First-principles data

According to PBEsol+D3(BJ), the InGaS₃ (112̄0) surface (R3c, #161) (d_slab = 6.4 Å) has a conduction band minimum below the vacuum level of 4.81 eV. According to revTPSS, the InSb-I (110) surface (d_slab = 7.0 Å) (remark: doubtful: it includes the strain energy of another functional's geometry) has a surface energy σ of 0.40 J/m2. According to SCAN, Ti3Co2NiSi3 (Amm2) has a density of states N(E) averaged over approximately EF ± 0.4 eV of 0.645 states/eV per atom. At the DFT-PBEsol level, Hf₂SnSiO₈ (I4̄m2, #119) (remark: doubtful) shows a hole effective mass (harmonic mean over directions) of 3.799 mₑ. According to DFT-r2SCAN, SrPbNiWO₆ (F4̄3m, #216) has a ρ_calc of 8.463 g/cm^3, a ⟨dNN⟩ of 2.110 angstrom, a lattice parameter along the a axis of 7.922 angstrom, an avg. distance from Pb to its 12 NNs of 2.801 angstrom and an avg. distance from Sr to its 12 NNs of 2.801 angstrom. According to MACE-MPA-0 (machine-learned potential), GeTiO₃ (R3̄, #148) (remark: doubtful: it includes the strain energy of another functional's geometry) has an E_f of -2.42 eV per atom. At the DFT-PBEsol level, the neutral N self-interstitial (Nᵢ) in GaInN₂ (P3m1, #156) (supercell size: 36 atoms, reference: pure elements) shows an E_f of 3.07 eV. According to DFT (LDA), InPb₃Al₈ (P3̄m1, #164) has a density of states N(E) averaged over approximately EF ± 0.4 eV of 0.437 states/eV per atom. At the DFT-PBEsol level, Zn₂HfO₄ (Fd3̄m, #227) (remark: doubtful) shows a hole effective mass (harmonic mean over directions) of 1.654 mₑ. At the DFT-PBE level, the (100) surface of HfO2 (P42/nmc) (14.2 Å film) (remark: doubtful: it includes the strain energy of another functional's geometry) shows a surface energy σ of 1.02 J/m2. At the DFT-r2SCAN level, Nb incorporated on the Hf sublattice (Nb_Hf) (site 1 of 2) in D024 HfPt₃ (P6₃/mmc, #194) (1/8 substitution) shows a lattice parameter along the a axis of 5.652 angstrom, a unit-cell parameter c of 9.279 angstrom, an average distance from the dopant site to its 12 nearest neighbors of 2.816 angstrom and a ΔV_atom/V_atom of -0.272 %. At the HSE06@PBE level, a sheet of 2H-SnS2 (P-3m1) (5 layers) shows a calculated minimum direct band gap of 2.469 eV. When bulk SnS2 (CdI2 type, P-3m1) is measured, the smallest direct gap is 2.88 eV (single crystal, forbidden direct transitions, optical absorption). At the DFT-PBEsol level, the (100) surface of SnBi (I-4m2) (9.3 Å film) shows a calculated band gap of 0.00 eV. At the PET-OMAD-S+D3(BJ) (machine-learned potential) level, LaYGeI₂ (R3m, #160) shows a C44 of 16.09 GPa and a Hill-averaged Poisson ratio of 0.292. According to DFT-PBE, the neutral O vacancy (V_O) in quartz-type GeO₂ (in the germanium-rich limit, using a cell of 27 atoms) (remark: doubtful: it includes the strain energy of another functional's geometry) has an E_f of 0.53 eV. According to MACE-MPA-0 (machine-learned potential), TiSiC₂ (P6₃mc, #186) has a bulk modulus B of 167 GPa.